We ran hybrid DFT (HSE06) on a neutral Te vacancy defect (site 3 of 6) in ordered Sn$_{0.125}$Ge$_{0.875}$Te in Pm (32-atom cell) and found that its computed widest gap near the Fermi level is 0.487 eV and its computed gap between filled and empty levels is 0.000 eV.
When Li9MgCo2O3 in P-3m1 is calculated with PET-OMat-S (machine-learned potential), the elastic Debye temperature is 466.7 K.